First-principles data

an isolated pair of neutral As and Hg atoms, lowest electronic state found, relative to the separate atoms by scalar-relativistic Hartree-Fock (remark: not checked against measurements) -> E_int at R = 0.35 Å 9088.5 eV, E_int at R = 0.4 Å 6261.4 eV, E_int at R = 0.45 Å 4427.1 eV, E_int at R = 0.5 Å 3160.2 eV, E_int at R = 0.6 Å 1667.0 eV, E_int at R = 0.7 Å 950.5 eV
Ni–Ga pair (neutral atoms, isolated), lowest-lying state found, measured from the free-atom dissociation limit by scalar-relativistic ωB97M-V (remark: not checked against measurements) -> E_int at R = 1.2 Å 34.80 eV, E_int at R = 1.3 Å 20.83 eV, E_int at R = 1.4 Å 12.24 eV, E_int at R = 1.5 Å 6.892 eV, E_int at R = 1.6 Å 3.554 eV, E_int at R = 1.8 Å 0.263 eV